Simulation summary

| Crystal | Functional | Wavenumber of the lowest-lying optical phonon at the Brillouin zone centre (negative if imaginary) [cm-1] |
|---|---|---|
| FeSi-type RuSi | PET-MAD-S 1.6 (machine-learned potential) | 135.3 |